film of SnF4(001) on LaOF(001) / r2SCAN+rVV10 with HSE06 band edges / Ev(SnF4) - Ev(LaOF): -4.67 eV / Ec(SnF4) - Ec(LaOF): -5.52 eV
P4/nmm BaHCl(001) on Fd-3m Si(100) / r2SCAN+rVV10 with HSE06 band edges / Ev(BaHCl) - Ev(Si): -2.17 eV / Ec(BaHCl) - Ec(Si): 1.14 eV
film of SnF3(111) on K2PtCl6(111) / r2SCAN+rVV10 with HSE06 band edges / Ev(SnF3) - Ev(K2PtCl6): 0.498 eV / Ec(SnF3) - Ec(K2PtCl6): 1.54 eV
film of CeO2(110) on K2Pt(110) / r2SCAN+rVV10 with HSE06 band edges / Ev(CeO2) - Ev(K2Pt): -1.66 eV / Ec(CeO2) - Ec(K2Pt): -0.00410 eV
film of Ba2PbO4(001) on tetragonal BaTiO3(100) / r2SCAN+rVV10 with HSE06 band edges / Ev(Ba2PbO4) - Ev(BaTiO3): -0.505 eV / Ec(Ba2PbO4) - Ec(BaTiO3): -1.38 eV
film of RbHgF3(100) on Si2CN4(100) / r2SCAN+rVV10 with HSE06 band edges / Ev(RbHgF3) - Ev(Si2CN4): -0.168 eV / Ec(RbHgF3) - Ec(Si2CN4): -3.71 eV
R-3m CsICl2(01-12) on R-3m Sb2Te3(0001), fit 2 / r2SCAN+rVV10 with HSE06 band edges / Ev(CsICl2) - Ev(Sb2Te3): -1.91 eV / Ec(CsICl2) - Ec(Sb2Te3): 1.08 eV
film of Na3OCl(110) on CuGaSe2(110) / r2SCAN+rVV10 with HSE06 band edges / Ev(Na3OCl) - Ev(CuGaSe2): 0.518 eV / Ec(Na3OCl) - Ec(CuGaSe2): 2.81 eV
film of LiF(100) on Gd3BiO3(100) / r2SCAN+rVV10 with HSE06 band edges (remark: 4f levels left out) / Ev(LiF) - Ev(Gd3BiO3): -8.17 eV / Ec(LiF) - Ec(Gd3BiO3): 3.05 eV
P63/mmc MoS2(0001) on P63/mmc WSe2(0001) / r2SCAN+rVV10 with HSE06 band edges / Ev(MoS2) - Ev(WSe2): -0.580 eV / Ec(MoS2) - Ec(WSe2): -0.549 eV; vs experiment: the interface of WSe2 with MoS2: valence band offset 0.83 eV (in size, atomically thin van der Waals heterostructure, micro-beam XPS and STM/STS), conduction band offset 0.76 eV (WSe2's edge is the higher, monolayer heterobilayer with finite twist angle, at K, micro-XPS with STM/STS)
C2/c Y2MoO6(110) on I-42d CuInS2(103) / r2SCAN+rVV10 with HSE06 band edges / Ev(Y2MoO6) - Ev(CuInS2): -2.25 eV / Ec(Y2MoO6) - Ec(CuInS2): -0.105 eV
film of MgO(100) on InP(100) / r2SCAN+rVV10 with HSE06 band edges / Ev(MgO) - Ev(InP): -2.34 eV / Ec(MgO) - Ec(InP): 2.97 eV